Calculated properties

Cu₄HN (#215), +2.4% biaxial strain in the (001) plane
functional: PET-OMat-S (machine-learned potential)
remark: without LO-TO splitting
ω_max(Γ): 1223 1/cm

Zr6GaSn (P-6m2), -3% biaxial strain in the (0001) plane
functional: PBE
ε_⊥ (normal to the (0001) plane): 1.937 %

cubic dirubidium sulfide, at 3 GPa
functional: PBEsol
remark: without LO-TO splitting
ω_max(Γ): 187 1/cm

BiCu₆In (#25), +1.2% biaxial strain in the (001) plane
functional: PBE
maximum first-shell bond length around indium: 2.936 Å
ε_⊥ (normal to the (001) plane): -1.633 %

Cl₆CrV, two-dimensional crystal, +1% uniaxial strain in its plane, at right angles to a shortest lattice vector
functional: PET-OMat-S (machine-learned potential)
strain energy: 0.379 meV/atom
uniaxial membrane stress (negative in compression): 0.288 N/m

GePt₂SiTi₂ (#160)
functional: GLLB-SC
electron effective mass m*: 0.59 m0

ordered InSe₀.₇₅S₀.₂₅ (#156), -2% biaxial strain in the (0001) plane
functional: LDA
strain energy: 6.229 meV/atom
direction-averaged in-plane stress σ_ip (positive for tension): -1.873 GPa

Ge₂IrPt (#26)
functional: r2SCAN
electronic DOS in a window of about ±0.2 eV centered on the Fermi energy: 0.151 states/eV per atom

AlIn₂Sb₃ (#119)
functional: PET-MAD-S 1.6 (machine-learned potential)
mean atomic volume: 33 Å³ per atom

ordered Sn₀.₅Si₀.₅O₂ (#109), +1% uniaxial strain along [001]
functional: PBE0
calculated electronic band gap: 4.6 eV

ordered InP₀.₅As₀.₅ (#115), +2% biaxial strain in the (001) plane
functional: GFN1-xTB (tight binding)
mean atomic volume: 28 Å³ per atom

InBiSTe2, sheet
functional: HSE06@PBE
calculated electronic band gap: 1.1 eV

orthorhombic indium(II) sulfide (#58), -0.75% biaxial strain in the (001) plane
functional: PBEsol
maximum first-shell bond length around indium: 2.760 Å
ε_⊥ (normal to the (001) plane): 0.416 %

H₃Li₂Na (#164), +1% uniaxial strain along [11-20]
functional: PBEsol
calculated lowest direct bandgap: 3.617 eV

BiSbSe₂Te (#160), +1.5% biaxial strain in the (0001) plane
functional: LDA
mean atomic volume: 29 Å³ per atom

CaCrF₆In (#150)
functional: r2SCAN
largest single-site spin moment (m_max): 2.890 μ_B

zinc-blende ZnS (#216), at 6 GPa
functional: GW (G0W0 from PBE)
calculated electronic band gap: 3.4 eV
expt.: ZnS (sphalerite, F-43m): band gap = 3.8 eV (p-type)

Hf₂S₈TiZr (#121)
functional: SevenNet-0 (machine-learned potential)
mean atomic volume: 20 Å³ per atom

InNaTe₂ (#140)
functional: HSE06@PBE
calculated electronic band gap: 1.3 eV

CdZrO2Se (P4/mmm), on the lattice of CdTiO2Se
functional: PBEsol
avg. NN distance r_NN: 2.210 Å
mean distance d_avg of the 4 nearest atoms from the Zr site: 1.900 Å

ordered KCl₀.₇₅Br₀.₂₅ (#166), +3% biaxial strain in the (0001) plane
functional: PBE+D3
electron effective mass m*: 0.44 m0

ordered Mg₀.₆Zn₀.₄O (#12), -0.8% biaxial strain in the (001) plane
functional: PBE
electron effective mass m*: 0.28 m0

Co₃GePtSi₃ (#146)
functional: SevenNet-l3i5 (machine-learned potential)
B_0: 207 GPa

ordered W₀.₇₅Mo₀.₂₅O₃ (#99), at 4 GPa
functional: PBEsol
remark: doubtful
m_h* (harmonic average over directions): 1.619 m0

MgCdZn2O4 (Ima2)
functional: SevenNet-0 (machine-learned potential)
Voigt–Reuss–Hill shear modulus: 28.83 GPa
E_VRH: 79.35 GPa
highest zone-center phonon frequency of the computed cell: 561.6 1/cm
energy relative to the Pm ordering: 1.961 meV/atom

CdS₄Sn₃ (#12)
functional: SevenNet-0 (machine-learned potential)
remark: doubtful: it includes the strain energy of another functional's geometry
ΔH_f: -0.4 eV/atom

BaIPSr (#160)
functional: PBE
lowest ω_opt(Γ) (< 0 if imaginary): 53.35 1/cm

Mo₃TaW₃ (#8), -0.5% biaxial strain in the (001) plane
functional: PBE
cell length a: 18.25 Å
lattice parameter b: 4.478 Å
unit cell dimension c: 2.777 Å
ρ: 15.00 g/cm³
avg. NN distance r_NN: 2.727 Å
shortest bond length from Mo to its first coordination sphere: 2.713 Å

Fe2PtPdNi8 (Pm), -3% uniaxial strain along [001]
functional: SevenNet-l3i5 (machine-learned potential)
mean atomic volume: 12 Å³ per atom

CHfN₂Nb₂ (#164)
functional: PET-OMat-S (machine-learned potential)
lowest ω_opt(Γ) (< 0 if imaginary): 84.60 1/cm

EuCuP (P63/mmc)
functional: LDA
largest single-site spin moment (m_max): 6.519 μ_B

SSe₂Te₃Zr₃, two-dimensional crystal
functional: rev-vdW-DF2
ΔH_f: -1.2 eV/atom